According to DFT-PBEsol, the (101) face of theta-CuAl2 (I4/mcm) (3.8 Å film) has a near-Fermi-level density of states (DOS, window half-width ≈ 0.2 eV) of 0.487 states/eV per atom. At the DFT-PBE level, the (001) face of AlMn2Sb (P21) (14.8 Å film) shows a near-Fermi-level density of states (DOS, window half-width ≈ 0.2 eV) of 0.634 states/eV per atom, a near-E_F spin polarization of -39.58 % and a highest spin magnetic moment among all atomic sites of 3.305 μ_B. At the DFT-PBE level, the (110) face of fluorite-type CoSi2 (Fm-3m) (5.7 Å film) shows a near-Fermi-level density of states (DOS, window half-width ≈ 0.2 eV) of 0.494 states/eV per atom. At the DFT (LDA) level, the (110) face of NiFe3B2 (Fmm2) (3.6 Å film) shows a near-Fermi-level density of states (DOS, window half-width ≈ 0.2 eV) of 0.734 states/eV per atom, a near-E_F spin polarization of -35.87 % and a highest spin magnetic moment among all atomic sites of 2.433 μ_B. According to LDA (VWN), the (110) face of B2 AuLu (Pm-3m) (9.8 Å film) (remark: doubtful) has a near-Fermi-level density of states (DOS, window half-width ≈ 0.2 eV) of 0.661 states/eV per atom. At the DFT-r2SCAN level, Pt2Si3 (P63/mmc) shows a near-Fermi-level density of states (DOS, window half-width ≈ 0.2 eV) of 0.252 states/eV per atom. According to WC, TiSi (Cmmm) has a near-Fermi-level density of states (DOS, window half-width ≈ 0.2 eV) of 0.587 states/eV per atom and a Fermi velocity averaged over the Fermi surface of 4.357 10⁵ m/s. According to DFT (LDA), a (100)-oriented slab of SnMg (about 11 Å thick (on the ordered crystal's own axes), with Ag for the outermost Mg) (remark: doubtful) has a near-Fermi-level density of states (DOS, window half-width ≈ 0.2 eV) of 0.366 states/eV per atom. At the DFT-r2SCAN level, the (110) surface of D03 Fe3Ga (Fm-3m) (4.0 Å film) shows a near-Fermi-level density of states (DOS, window half-width ≈ 0.2 eV) of 0.712 states/eV per atom, a near-E_F spin polarization of -53.22 % and a highest spin magnetic moment among all atomic sites of 2.849 μ_B. According to DFT-r2SCAN, the (001) face of fcc La (Fm-3m) (10.3 Å film) (remark: doubtful) has a near-Fermi-level density of states (DOS, window half-width ≈ 0.2 eV) of 1.902 states/eV per atom. At the DFT-PBE level, the (110) face of FeMn (P4/mmm) (6.9 Å film) (remark: doubtful) shows a near-Fermi-level density of states (DOS, window half-width ≈ 0.2 eV) of 1.744 states/eV per atom. At the DFT-PBEsol level, the (100) face of PtGe2 (Pnnm) (11.6 Å film) shows a near-Fermi-level density of states (DOS, window half-width ≈ 0.2 eV) of 0.500 states/eV per atom. According to DFT-PBE, the (111) surface of Fe (Fm-3m) (21.6 Å film) (remark: doubtful) has a near-Fermi-level density of states (DOS, window half-width ≈ 0.2 eV) of 1.776 states/eV per atom. According to DFT-PBE, the (11-20) surface of GaVGe2 (P3m1) (8.2 Å film) has a near-Fermi-level density of states (DOS, window half-width ≈ 0.2 eV) of 0.445 states/eV per atom. At the DFT-PBE level, a (010)-oriented slab of ordered Ba0.5Sr0.5 (about 13 Å thick ({110} on the underlying cubic axes), with La for the outermost Ba) shows a near-Fermi-level density of states (DOS, window half-width ≈ 0.2 eV) of 1.594 states/eV per atom. At the DFT-r2SCAN level, the (110) face of Nb (4.7 Å film) shows a near-Fermi-level density of states (DOS, window half-width ≈ 0.2 eV) of 1.282 states/eV per atom.